| formula | symmetry | system | theory | remark | result |
|---|---|---|---|---|---|
| VTaC2 | P3 | - | r2SCAN | - | mean density of states in a window of roughly ±0.4 eV centred on E_F 0.444 states/eV per atom |
| Ba3FeN3 | P6_3/m | - | r2SCAN | - | mean density of states in a window of roughly ±0.4 eV centred on E_F 0.160 states/eV per atom; highest spin moment of any atom 1.694 μ_B |
| Ba2TiTaO6 | Fm-3m | substitutional hafnium impurity at the tantalum site (Hf_Ta), 1/4 substitution | PBEsol | - | mean density of states in a window of roughly ±0.4 eV centred on E_F 0.197 states/eV per atom |
| Ba4As | Pm-3m | substitutional germanium impurity at the arsenic site (Ge_As), doped with 12.5% germanium | PBEsol | - | mean density of states in a window of roughly ±0.4 eV centred on E_F 1.326 states/eV per atom |
| SnMoS3Se | C2/m | - | LDA | - | mean density of states in a window of roughly ±0.4 eV centred on E_F 0.503 states/eV per atom |
| La2Ru3RhGe4 | P-4m2 | neutral vacant lanthanum site (Va_La), supercell size: 30 atoms | LDA | - | mean density of states in a window of roughly ±0.4 eV centred on E_F 0.507 states/eV per atom |
| Nb6CP2 | C2/m | substitutional tantalum impurity at the niobium site (Ta_Nb) (14-fold site), 1/18 substitution | PBEsol | - | mean density of states in a window of roughly ±0.4 eV centred on E_F 0.455 states/eV per atom |
| TiFe4Au | F-43m | substitutional tungsten impurity at the titanium site (W_Ti), 1/4 substitution | LAK | doubtful | mean density of states in a window of roughly ±0.4 eV centred on E_F 0.649 states/eV per atom; spin polarization around the Fermi energy -34.77 %; net spin magnetisation per cell 36.33 μ_B; highest spin moment of any atom 2.781 μ_B |
| Sc3ZrO | Cm | neutral vacant scandium site (Va_Sc) (site 2 of 4), supercell size: 30 atoms | r2SCAN+SOC | - | mean density of states in a window of roughly ±0.4 eV centred on E_F 0.987 states/eV per atom |
| Pd9In2Sb | P4/mmm | Cd substituting for In, 1 in 8 | HSEsol | - | mean density of states in a window of roughly ±0.4 eV centred on E_F 0.388 states/eV per atom |
| Ga8As3Sb5 | P1 | Bi substituting for Sb (site 5 of 5), 1 in 10 | N12 | - | mean density of states in a window of roughly ±0.4 eV centred on E_F 0.055 states/eV per atom |
| distrontium copper trioxide (Sr2CuO3) | Immm | substitutional platinum impurity at the copper site (Pt_Cu), 1/5 substitution | r2SCAN | - | mean density of states in a window of roughly ±0.4 eV centred on E_F 0.107 states/eV per atom |
| BaPd2Bi3 | R-3m | - | r2SCAN | - | mean density of states in a window of roughly ±0.4 eV centred on E_F 0.364 states/eV per atom |
| Zn7Ga3 | P-1 | neutral Zn vacancy (site 3 of 4), 30-atom cell | vdW-DF-cx | - | mean density of states in a window of roughly ±0.4 eV centred on E_F 0.270 states/eV per atom |
| Y8SiAs4S3 | R-3m | neutral arsenic on the sulfur site (As_S), supercell size: 32 atoms | r2SCAN | - | mean density of states in a window of roughly ±0.4 eV centred on E_F 0.193 states/eV per atom |
| Hf3Pt | Pm-3n | - | PBEsol | - | mean density of states in a window of roughly ±0.4 eV centred on E_F 1.033 states/eV per atom |
| NiCu2Al2 | R3m | substitutional gallium impurity at the aluminum site (Ga_Al) (next to 6 Al and 6 Cu), 1/14 substitution | r2SCAN | - | mean density of states in a window of roughly ±0.4 eV centred on E_F 0.471 states/eV per atom |
| IrPtSi | P4/nmm | - | LDA | - | mean density of states in a window of roughly ±0.4 eV centred on E_F 0.481 states/eV per atom |
| SrMg4AgZn2 | R-3m | substitutional cadmium impurity at the silver site (Cd_Ag), 1/4 substitution | r2SCAN | - | mean density of states in a window of roughly ±0.4 eV centred on E_F 0.387 states/eV per atom |
| MgHfPt2Bi2 | I-42d | - | r2SCAN | - | mean density of states in a window of roughly ±0.4 eV centred on E_F 0.097 states/eV per atom |
| Ba3Au4Cu2 | C2/m | substitutional iron impurity at the copper site (Fe_Cu), 1/6 substitution | HSE12s | doubtful: the cell isn't fully relaxed | mean density of states in a window of roughly ±0.4 eV centred on E_F 0.389 states/eV per atom; spin polarization around the Fermi energy -2.30 %; net spin magnetisation per cell 3.861 μ_B; highest spin moment of any atom 3.766 μ_B |
| VPtGa | I4mm | neutral vacant gallium site (Va_Ga), supercell size: 27 atoms | BEEF-vdW | - | mean density of states in a window of roughly ±0.4 eV centred on E_F 0.620 states/eV per atom |
| WPdNi6 | P4/mmm | - | r2SCAN | - | mean density of states in a window of roughly ±0.4 eV centred on E_F 0.998 states/eV per atom |
| ZrFeNiSi2 | I-4m2 | neutral nickel on the zirconium site (Ni_Zr), supercell size: 25 atoms | r2SCAN-L | - | mean density of states in a window of roughly ±0.4 eV centred on E_F 0.635 states/eV per atom |
| T′-phase lanthanum copper oxide | - | substitutional cadmium impurity at the lanthanum site (Cd_La), 1/10 substitution | r2SCAN+SOC | - | mean density of states in a window of roughly ±0.4 eV centred on E_F 0.433 states/eV per atom |
| CuNiAl4Ru4 | P4/m | - | MS-PBEl | - | mean density of states in a window of roughly ±0.4 eV centred on E_F 0.678 states/eV per atom; mixing enthalpy with respect to P4/m CuAl2Ru2 and P4/m NiAl2Ru2 4.010 meV atom⁻¹ |
| Sr2Pd4Sn3As | P-4m2 | neutral Sn vacancy (5-fold site), 30-atom cell | r2SCAN | - | mean density of states in a window of roughly ±0.4 eV centred on E_F 0.432 states/eV per atom |
| Ir2RhNiAl4 | P4mm | neutral nickel on the iridium site (Ni_Ir) (8-fold site), supercell size: 32 atoms | r2SCAN | - | mean density of states in a window of roughly ±0.4 eV centred on E_F 0.336 states/eV per atom |
| Pd2Ni | P-1 | - | r2SCAN | - | mean density of states in a window of roughly ±0.4 eV centred on E_F 0.833 states/eV per atom; spin polarization around the Fermi energy -55.97 %; highest spin moment of any atom 1.133 μ_B |
| La2Rh3CuAl4 | P-4m2 | substitutional silver impurity at the rhodium site (Ag_Rh) (4-fold site), 1/12 substitution | HSE12s | - | mean density of states in a window of roughly ±0.4 eV centred on E_F 0.605 states/eV per atom |
| ZrTa5Mo6 | C2/m | - | HSE06 | - | mean density of states in a window of roughly ±0.4 eV centred on E_F 0.802 states/eV per atom |
| HfZn3Ga3 | R-3m | substitutional lead impurity at the gallium site (Pb_Ga), 1/12 substitution | optB88-vdW | - | mean density of states in a window of roughly ±0.4 eV centred on E_F 0.271 states/eV per atom |